Computed values

Compound & Symmetry & System & Functional & Result \\
\hline
C49 HfSi$_2$ & Cmcm, orthorhombic & - & TM & average DOS within approximately ±0.4 eV of the Fermi level 0.270 states/eV per atom \\
MoP & P3m1 & Gd substituting for Mo, 1 in 18 & HSE06 & average DOS within approximately ±0.4 eV of the Fermi level 0.323 states/eV per atom; spin polarization P close to the Fermi level 1.18 %; net spin magnetization integrated over the cell 6.969 μ_B; max. atomic spin moment m$_s$ 7.030 μ_B \\
Zn$_6$CuRh & Pmm2, orthorhombic & neutral vacancy on the Cu sublattice (VCu), 32-atom supercell & LDA & average DOS within approximately ±0.4 eV of the Fermi level 0.312 states/eV per atom \\
ZnNbSc$_2$ & P4/mmm, tetragonal & - & r2SCAN & average DOS within approximately ±0.4 eV of the Fermi level 0.835 states/eV per atom \\